triclinic Mg3Cd3S2Te4 (space group No. 1), P on the S site (next to 2 Cd and 2 Mg), 1 in 6 by r2SCAN+rVV10 => net magnetic moment of the simulation cell (spin only) 1 μB, largest local magnetic moment (spin contribution) 0.445 μB
6H-ZnS (space group No. 186), Ti on the Zn site (site 1 of 3), 1 in 18 by TASK => net magnetic moment of the simulation cell (spin only) 2 μB, largest local magnetic moment (spin contribution) 1.409 μB